{"formula": "SrPtRhO6", "sg": "P312", "xc": "r2SCAN meta-GGA", "mean Bader basin volume (Sr) [Å³]": 17.7, "mean Bader basin volume (Pt) [Å³]": 12.1, "mean Bader basin volume (Rh) [Å³]": 10.3, "mean Bader basin volume (O) [Å³]": 14.2}
{"formula": "Y3Pd2Au3", "sg": "P-62m", "xc": "r2SCAN meta-GGA", "mean Bader basin volume (Y) [Å³]": 14.8, "mean Bader basin volume (Pd) [Å³]": 22.9, "mean Bader basin volume (Au) [Å³]": 26.5}
{"formula": "Sr2Au3Ga4Sb", "sg": "P-4m2", "xc": "r2SCAN meta-GGA", "interband ε2 (3 eV)": 13, "interband ε2 (5 eV)": 4.8}
{"formula": "NiV2S6", "sg": "C2/m", "xc": "r2SCAN+rVV10", "absorption of a small sphere in water (400 to 700 nm) [μm²/μm³]": 10, "absorption of a small sphere in water (700 to 1350 nm) [μm²/μm³]": 4.1}
{"formula": "ZnNiMnTe3", "sg": "P2_1/m", "xc": "r2SCAN+rVV10", "quadrupole coupling size (Ni) [MHz]": 5.24, "highest NQR line (Ni) [MHz]": 2.94, "field gradient Vzz (Mn) [×10²¹ V/m²]": 0.75, "field gradient's asymmetry (Mn)": 0.52, "quadrupole coupling size (Mn) [MHz]": 6.00, "highest NQR line (Mn) [MHz]": 1.72}
{"formula": "monoclinic Na2Co2TeO6", "xc": "r2SCAN+U", "sizes of spin moments (with spin-orbit coupling, Co) [μB]": 2.61}
{"formula": "Y4GeTeS2", "sg": "P2/m", "xc": "r2SCAN meta-GGA", "volume [Å³ per atom]": 24}
{"formula": "Mn2Au6In", "sg": "C2/m", "xc": "r2SCAN meta-GGA", "states at the Fermi level [per eV per atom]": 0.36}